First-principles data

V6MoFe (space group #200), neutral vacancy on the Fe sublattice, periodic cell with 32 atoms / PBEsol / DOS within ~0.4 eV of EF: 1.213 states/eV per atom
V2NbMoTe8 (space group #25), neutral interstitial vanadium, periodic cell with 24 atoms / rVV10 (remark: doubtful) / DOS within ~0.4 eV of EF: 0.631 states/eV per atom / spin polarization near EF: -21.97 % / net spin magnetic moment per cell: 2.727 μB / largest on-site spin moment: 1.137 μB
Y10Sn3As3 (space group P-62m) / LDA / DOS within ~0.4 eV of EF: 0.750 states/eV per atom
Bi2Te3-type indium(III) telluride, Sc replacing In, 1/14 substitution / rVV10 / DOS within ~0.4 eV of EF: 0.395 states/eV per atom
ScAsTe (space group #129), neutral vacancy on the Te sublattice, periodic cell with 24 atoms / HSE12s (remark: doubtful) / DOS within ~0.4 eV of EF: 0.177 states/eV per atom
iridium (Ir) (space group #139), Re on a lattice site, 1/36 substitution / rev-vdW-DF2 / DOS within ~0.4 eV of EF: 0.919 states/eV per atom
Re3SnS4Te4 (space group R3m), P substituting for S (next to 3 Re), 1 in 16 / rev-vdW-DF2 / DOS within ~0.4 eV of EF: 0.428 states/eV per atom
Ca4MgAg5 (space group #123), Hf replacing Ca (8-fold site), 1/16 substitution / r2SCAN / DOS within ~0.4 eV of EF: 0.565 states/eV per atom
CoNi2Ga6 (space group P-3m1), neutral He interstitial, 36-atom cell / r2SCAN (remark: doubtful: the cell's symmetry or starting geometry may have kept it from a lower structure) / DOS within ~0.4 eV of EF: 0.442 states/eV per atom
ordered Ca4Sb2.5P0.5 (space group #82), neutral interstitial Sb, periodic cell with 28 atoms / GAM / DOS within ~0.4 eV of EF: 0.429 states/eV per atom
NbPdSi (space group Pnma), Pt substituting for Pd, 1 in 8 / HSE06 / DOS within ~0.4 eV of EF: 0.406 states/eV per atom
ScZr9In2 (space group #123), neutral Sc-on-In antisite defect, periodic cell with 24 atoms / PBEsol / DOS within ~0.4 eV of EF: 1.186 states/eV per atom